Within HSE, Mg$_2$ScSbN$_4$ (Pmn2$_1$, No. 31) is found to have a density of 4.138 g/cm³, a mean distance to the nearest neighbour of 2.025 Å, a lattice constant a of 6.907 Å, a lattice constant b of 5.910 Å, a lattice constant c of 5.335 Å and a mean distance from the Sc site to its 4 nearest neighbours of 2.103 Å.
Within r²SCAN, Ti$_3$Ni$_2$Al (P4/mmm, No. 123) is found to have a density of 5.571 g/cm³, a mean distance to the nearest neighbour of 2.616 Å, a lattice constant a of 2.884 Å, a lattice constant c of 10.32 Å and a mean distance from the Ni site to its 12 nearest neighbours of 2.687 Å.